Simulation summary

* hexagonal Pd₅AgSn₃ in #193, (101̄0) slab, 13.7 Å thick layer: hybrid DFT (HSE06) (remark: doubtful) density of electronic states g(E) within roughly 0.2 eV on either side of the Fermi level 0.295 states/eV per atom
* tetragonal Ga₂GeBi in #122, (1 1 0) slab, 4.2 Å thick layer: r2SCAN+SOC density of electronic states g(E) within roughly 0.2 eV on either side of the Fermi level 0.219 states/eV per atom
* orthorhombic Mg₃V₂O₈ in #64, Nb dopant on a vanadium site (Nb(V)), 1 out of 4: hybrid DFT (HSE06) (remark: doubtful: it includes the strain energy of another functional's geometry) substitution energy E_sub -0.73 eV
* ZrTi2Te6 in P-31m, sheet, 1 layer: SCAN+rVV10 (remark: doubtful) workfunction 4.94 eV